DFT results

| compound | symmetry | case | theory | remark | result |
|---|---|---|---|---|---|
| MgAgCl3 | P-31m | (10-10) surface, 22.7 Å film | DFT-LDA | - | valence band maximum below the vacuum level 7.37 eV |
| GaAl3P2As2 | Amm2 | Vac_As⁰, 32 atoms per supercell, pure elements as reference | DFT-LDA | doubtful: it includes the strain energy of another functional's geometry | formation energy E_f 3.90 eV |
| CdSn4Se5 | I4/mmm | - | DFT (PBEsol) | - | elastic tensor component C33 136.7 GPa; elastic tensor component C44 14.13 GPa; ν (Hill average) 0.288; polycrystalline longitudinal sound velocity 3.783 km s⁻¹; transverse sound velocity v_t of the polycrystalline aggregate 2.064 km s⁻¹; Debye characteristic temperature from elastic data 232.6 K |
| (100) AgF3 surface | Pnma | 8.6 Å thick film | r2SCAN meta-GGA | - | calculated VBM–CBM gap 0.00 eV |
| (010) ordered Zr0.4Ti0.6N surface | Immm | 8.8 Å thick film | DFT-LDA | - | work function Φ 2.97 eV |
| Au9CuIn2 | P4/mmm | Au_i⁰, 24 atoms per supercell, pure elements as reference | DFT-LDA | doubtful: it includes the strain energy of another functional's geometry | formation energy E_f 1.57 eV |
| YSc2Ti3Pt3 | Amm2 | - | DFT (PBEsol) | - | calculated VBM–CBM gap 0.00 eV |
| (100) CaHOF surface | Pmn21 | 10.6 Å thick film | r2SCAN+rVV10 | - | γ_surf 0.96 J m-2 |